Simulation summary

Task: estimate the r2SCAN meta-GGA result for PbS in Pm-3m (at 1.5 GPa) (remark: doubtful).
Answer: electronic density of states near the Fermi level (within about 0.2 eV) 0.237 states/eV per atom

Task: estimate the DFT (PBEsol) result for CsGaCl3 in Pm-3m (started as P1).
Answer: electronic density of states near the Fermi level (within about 0.2 eV) 0.173 states/eV per atom, modulus of rigidity (Hill average) 16.87 GPa, modulus of elasticity (Hill average) 43.79 GPa, elastic constant C11 59.02 GPa, elastic constant C12 24.71 GPa and elastic constant C44 16.68 GPa

Task: estimate the TASK result for Ru4Cu3Ag2 in Imm2 (at 8 GPa).
Answer: electronic density of states near the Fermi level (within about 0.2 eV) 0.818 states/eV per atom

Task: estimate the DFT (PBEsol) result for RbTiBr3 in P6_3/mmc (-0.8% biaxial strain in the (11-20) plane).
Answer: electronic density of states near the Fermi level (within about 0.2 eV) 0.504 states/eV per atom, highest spin moment of any atom 1.029 Bohr magnetons, strain energy 0.557 meV/atom and average in-plane stress (σ_xx + σ_yy)/2 (tensile > 0) -0.350 GPa